DFT results

r²SCAN+rVV10 gives the etch step (*O)3Si(OH) + H3PO4(g) → (*O)2Si(OH)(OPO(OH)2) + *OH (H3PO4 breaking the Si-O back bond) on a-SiO₂ (4.1 OH/nm²) (at the Si that starts bonded to O at 1.59, O at 1.62, O at 1.64 and O at 1.65 Å, whose 1.65 Å bond breaks, 1.45 nm² cell) (remark: one patch of a glass that a learned potential made; one site of one small amorphous model; the surface is metastable, as it has a lower form; charges from the smooth valence density) a summed Bader partial charge of the atoms supplied by the gas (transition state) of -0.10 e and a net Bader charge on the atoms originating from the gas, with the products adsorbed of -0.09 e.